When FeNi3Pd2 (C2/m, No. 12) is calculated with r²SCAN, the density is 9.88 g cm⁻³, the energy above the convex hull of competing phases is 100 meV atom⁻¹, the cohesive energy of the solid is 4.48 eV/atom and the electronic density of states at the Fermi level N(EF) is 0.80 per eV per atom. We ran r²SCAN+rVV10 on K14Zn3As6O (R-3, No. 148) and found that its density is 2.46 g cm⁻³, its energy above the convex hull of competing phases is 45 meV atom⁻¹ and its cohesive energy of the solid is 2.24 eV/atom. We ran r²SCAN on W35C37 (Amm2, No. 38) and found that its density is 15.21 g cm⁻³, its energy above the convex hull of competing phases is 107 meV atom⁻¹, its cohesive energy of the solid is 7.85 eV/atom and its electronic density of states at the Fermi level N(EF) is 0.10 per eV per atom. We ran r²SCAN on Sc4Zr3O12 (P-1, No. 2) and found that its density is 4.81 g cm⁻³, its energy above the convex hull of competing phases is 20 meV atom⁻¹ and its cohesive energy of the solid is 7.32 eV/atom. We ran r²SCAN on TiMn6Ge6 (P6/mmm, No. 191) and found that its density is 7.47 g cm⁻³, its energy above the convex hull of competing phases is 31 meV atom⁻¹, its cohesive energy of the solid is 3.86 eV/atom and its electronic density of states at the Fermi level N(EF) is 0.30 per eV per atom. Measurements on CuAl (η, C2/m) find a density of 5.31 g/cm³. When CuAl (Pmma, No. 51) is calculated with r²SCAN, the density is 5.79 g cm⁻³, the cohesive energy of the solid is 3.93 eV/atom and the electronic density of states at the Fermi level N(EF) is 0.215 per eV per atom. When AgCu2VTe4 (P-42m, No. 111) is calculated with r²SCAN+rVV10, the density is 6.13 g cm⁻³, the energy above the convex hull of competing phases is 29 meV atom⁻¹ and the cohesive energy of the solid is 3.54 eV/atom. When Zn2(OH)3Cl (Pnma, No. 62) is calculated with r²SCAN+rVV10, the density is 3.72 g cm⁻³, the energy above the convex hull of competing phases is -11 meV atom⁻¹ and the cohesive energy of the solid is 3.60 eV/atom. We ran r²SCAN on Ti20Ga7Sn8 (C2/m, No. 12) and found that its density is 6.43 g cm⁻³, its energy above the convex hull of competing phases is 36 meV atom⁻¹, its cohesive energy of the solid is 4.45 eV/atom and its electronic density of states at the Fermi level N(EF) is 0.67 per eV per atom. When CaZrS3 (R-3) is calculated with r²SCAN, the density is 3.15 g cm⁻³ and the cohesive energy of the solid is 5.36 eV/atom. When KSc2Hf3B8O2 (P-3m1) is calculated with r²SCAN, the density is 7.47 g cm⁻³, the energy above the convex hull of competing phases is 80 meV atom⁻¹, the cohesive energy of the solid is 6.66 eV/atom and the electronic density of states at the Fermi level N(EF) is 0.23 per eV per atom. When Rb8CrMo7Sb8O48 (Cm, No. 8) is calculated with r²SCAN, the density is 4.77 g cm⁻³, the energy above the convex hull of competing phases is 15 meV atom⁻¹ and the cohesive energy of the solid is 4.76 eV/atom.